* Ti (titanium), slab model of the (0001) surface, about 12 Å thick, with Zr for the outermost Ti: PBEsol work function 2.93 eV
* ordered Zr0.5Ti0.5Si (No. 31), (010) slab, 6.8 Å film: PW91 work function 2.78 eV
* C49 zirconium disilicide, (001) slab, 9.2 Å film: r2SCAN work function 4.37 eV [experiment: ZrSi2 (Cmcm): work function = 3.9 eV]
* CoPd, slab model of the (100) surface, about 8 Å thick ({110} on the underlying cubic axes): r2SCAN work function 4.40 eV
* Fe2PtPd (Pmmm), (110) surface, 6.5 Å film: PBE work function 4.88 eV
* CdMnTe2 (No. 164), (10-10) slab, 14.7 Å film: PBEsol (remark: not the ground state) work function 4.91 eV
* ordered Sn0.5Ge0.5STe0.5Se0.5, two-dimensional (2D) nanosheet: HSE06 (remark: doubtful: this k-mesh is coarse for a metal) work function 5.41 eV
* Pt5NiSi3 (No. 38), (010) slab, 11.3 Å film: PBEsol work function 5.20 eV
* CoFe (No. 65), (010) slab, 16.1 Å film: PBE work function 4.91 eV
* W2AlSi3 (No. 99), (110) slab, 4.6 Å film: PBE work function 4.52 eV
* ZrCo6Ge6 (No. 191), (10-11) slab, 3.8 Å film: PBE work function 4.56 eV
* Ta2NbCN2 (Amm2), (010) surface, 4.6 Å film: BLYP work function 3.73 eV